Compound & Method & Remark & Result \\
\hline
amorphous B$_{0.39}$Li$_{0.3}$Si$_{0.26}$P$_{0.05}$O$_{1.38}$ & r²SCAN & a learned potential made the glass & static dielectric constant 5.30 \\
amorphous silicon lanthanum calcium oxynitride (Si$_{0.69}$La$_{0.24}$Ca$_{0.07}$O$_{1.272}$N$_{0.359}$) & r²SCAN & a learned potential made the glass & static dielectric constant 10.1 \\
amorphous Zn$_{0.77}$Ge$_{0.23}$O$_x$ & r²SCAN with HSE06's shift & a learned potential made the glass & refractive index at 633 nm 1.955 \\
amorphous Se$_{0.73}$As$_{0.22}$Sb$_{0.05}$ & r²SCAN & a learned potential made the glass & static dielectric constant 12.7 \\
amorphous aluminum silicon oxynitride (Al$_{0.5}$Si$_{0.5}$O$_{0.751}$N$_{0.666}$) & r²SCAN with HSE06's shift & a learned potential made the glass & computed Tauc gap 5.22 eV; refractive index at 633 nm 1.826 \\
amorphous W-B-Si (40 at.% B and 10 at.% Si, balance W) & r²SCAN & a learned potential made the glass & density 13.89 g/cm³; formation energy 0.0460 eV/atom \\
amorphous Si58Na25B17 oxide & r²SCAN with HSE06's shift & a learned potential made the glass & computed Tauc gap 6.57 eV; refractive index at 633 nm 1.467 \\
amorphous Al$_{0.405}$Y$_{0.36}$Si$_{0.135}$Ti$_{0.1}$O$_{1.62}$ & HSE06 & a learned potential made the glass & computed gap with tail states 4.57 eV \\
amorphous Zn$_{0.8}$In$_{0.11}$Si$_{0.09}$O$_x$ & r²SCAN with HSE06's shift & a learned potential made the glass & refractive index at 633 nm 2.002 \\
amorphous silicon lanthanum oxynitride (Si$_{0.84}$La$_{0.16}$O$_{0.334}$N$_{1.057}$) & r²SCAN+rVV10 & a learned potential made the glass & density 3.683 g/cm³; Young's modulus 163 GPa; mean coordination of the cations 4.48; mean bond length 1.952 Å; formation energy -1.63 eV/atom \\
amorphous silicon yttrium aluminum oxynitride (Si$_{0.56}$Y$_{0.3}$Al$_{0.14}$O$_{0.712}$N$_{0.712}$) & r²SCAN+rVV10 & a learned potential made the glass & density 3.741 g/cm³; Young's modulus 145 GPa; mean coordination of the cations 4.74; mean bond length 1.988 Å; formation energy -2.30 eV/atom \\
amorphous S$_{0.52}$Ag$_{0.24}$Ge$_{0.24}$ & r²SCAN with HSE06's shift & a learned potential made the glass; this method failed a lab check: Tauc gap, between like materials & computed Tauc gap 1.88 eV \\
amorphous boron yttrium silicon aluminum oxynitride (B$_{0.34}$Y$_{0.3}$Si$_{0.19}$Al$_{0.17}$O$_{1.478}$N$_{0.078}$) & r²SCAN & a learned potential made the glass & static dielectric constant 9.16 \\
amorphous Zn55Si30In15 oxide & r²SCAN+rVV10 & a learned potential made the glass & density 4.662 g/cm³; Young's modulus 86.8 GPa; mean coordination of the cations 4.35; mean bond length 1.917 Å; formation energy -2.14 eV/atom \\
amorphous BCH (atomic ratio B:C:H = 35:56:9, mass density 2.450 g cm⁻³) & r²SCAN+rVV10 & a learned potential made the glass & Young's modulus 359 GPa; mean coordination 3.92; mean bond length 1.590 Å; pressure 4.5 GPa \\
amorphous Si73Ba15La12 oxynitride with 35% N & r²SCAN & a learned potential made the glass & static dielectric constant 10.2 \\
amorphous Se$_{0.5}$In$_{0.2}$S$_{0.16}$Ge$_{0.14}$ & r²SCAN+rVV10 & a learned potential made the glass & density 4.551 g/cm³; Young's modulus 24.5 GPa; mean coordination 3.07; mean bond length 2.523 Å; formation energy -0.373 eV/atom \\
amorphous Ge5S50Te45 & r²SCAN+rVV10 & a learned potential made the glass & density 4.184 g/cm³; Young's modulus 17.2 GPa; mean coordination 2.21; mean bond length 2.465 Å; formation energy 0.0731 eV/atom \\
amorphous Pb46Bi29Te25 oxide & r²SCAN+rVV10 & a learned potential made the glass & density 7.364 g/cm³; Young's modulus 30.1 GPa; mean coordination of the cations 4.44; mean bond length 2.257 Å; formation energy -1.23 eV/atom \\
amorphous Ta$_{0.4}$Zr$_{0.4}$Ti$_{0.2}$O$_{2.2}$ & r²SCAN+rVV10 & a learned potential made the glass & density 6.401 g/cm³; Young's modulus 113 GPa; mean coordination of the cations 6.09; mean bond length 2.039 Å; formation energy -3.32 eV/atom \\
amorphous La50Sr32Zr18 oxide & r²SCAN & a learned potential made the glass & static dielectric constant 23.2 \\
amorphous In47Zn24Si23Ga6 oxide & r²SCAN & a learned potential made the glass & static dielectric constant 12.0 \\
amorphous As24Ge11.5Sb11Se53.5 & a learned potential & - & density 4.461 g/cm³; number density 32.77 atoms/nm³; mean coordination 2.618 \\
amorphous silicon yttrium oxynitride (Si$_{0.71}$Y$_{0.29}$O$_{0.742}$N$_{0.742}$) & r²SCAN with HSE06's shift & a learned potential made the glass & computed Tauc gap 4.61 eV; refractive index at 633 nm 1.923 \\
amorphous Se$_{0.5}$S$_{0.28}$Ge$_{0.17}$Ag$_{0.05}$ & r²SCAN with HSE06's shift & a learned potential made the glass; this method failed a lab check: Tauc gap, between like materials & computed Tauc gap 1.60 eV \\
amorphous silicon yttrium aluminum oxynitride (Si$_{0.41}$Y$_{0.32}$Al$_{0.27}$O$_{1.24}$N$_{0.31}$) & r²SCAN & a learned potential made the glass & static dielectric constant 10.7 \\
amorphous As-Te (50 at.% Te, balance As) & r²SCAN+rVV10 & a learned potential made the glass & density 5.349 g/cm³; Young's modulus 20.0 GPa; mean coordination 2.55; mean bond length 2.633 Å; formation energy 0.122 eV/atom \\
amorphous Zr$_{0.53}$Si$_{0.25}$Nb$_{0.14}$B$_{0.08}$ & r²SCAN & a learned potential made the glass & density 6.093 g/cm³; mean coordination 11.6; mean bond length 2.988 Å; formation energy -0.397 eV/atom \\
amorphous Si$_{0.58}$Na$_{0.22}$Al$_{0.2}$O$_{1.57}$ & r²SCAN with HSE06's shift & a learned potential made the glass & computed Tauc gap 6.36 eV; refractive index at 633 nm 1.497 \\
amorphous Zn$_{0.45}$Si$_{0.3}$W$_{0.14}$In$_{0.11}$O$_{1.64}$ & r²SCAN & a learned potential made the glass & static dielectric constant 9.55 \\
amorphous aluminum silicon oxynitride (Al$_{0.5}$Si$_{0.5}$O$_{1.453}$N$_{0.198}$) & r²SCAN with HSE06's shift & a learned potential made the glass & computed Tauc gap 5.82 eV; refractive index at 633 nm 1.649 \\
amorphous Te$_{0.49}$Se$_{0.46}$As$_{0.05}$ & r²SCAN & a learned potential made the glass & static dielectric constant 19.8 \\